Crystal; Symmetry; System; Method; WF [eV]
Co₄Fe₅(310) slab; I4/mmm; -; r2SCAN; 4.11
MoSi2-type CuHf₂(001) slab; -; -; r2SCAN; 4.37
TaZr₃N₂(010) slab; Cmcm; -; r2SCAN; 3.63
Sm2Pd5Cu5; Pmmm; (012) surface; r2SCAN; 3.74
Hf2RuOs; Fm-3m; (331) surface; r²SCAN+rVV10; 4.20
Ru2MoAl; Fm-3m; (111) surface; r2SCAN; 4.50
Al₂InPd₅(116) slab; I4/mmm; -; r2SCAN; 4.65
Sn₂AuNi(11-20) slab; P-3m1; non-spin-polarized; r2SCAN; 4.64